Simulation summary

DFT-r2SCAN predicts that Eu2InPt2 (No. 15) has a magnetization of 1.37 T and a spin polarisation at the Fermi level of 53 %.
DFT-r2SCAN predicts that CuCoOS (P21/m) has an abs(CQ) for Co of 79.7 MHz, a highest nuclear quadrupole resonance frequency of cobalt of 17.0 MHz, an electric field gradient Vzz at O of -4.03 ×10²¹ V/m², a η of the EFG at O of 0.80, an abs(CQ) for O of 2.50 MHz and a highest nuclear quadrupole resonance frequency of oxygen of 0.683 MHz.
DFT-r2SCAN gives Ba2BiRuO6 (Fm-3m) a site-averaged Ru spin moment (incl. induced contributions) of 3 Bohr magnetons.
r²SCAN shifted to the HSE06 gap gives CuLiO8Pr4 (No. 65) a refractive index in the long-wavelength limit of 2.14, a clamped-ion dielectric permittivity ε(∞) of 4.57, a RI at 589 nm of 2.20, a Δn(λ → ∞) of 0.091, a birefringence at 589 nm of 0.126 and an Abbe coefficient of 22.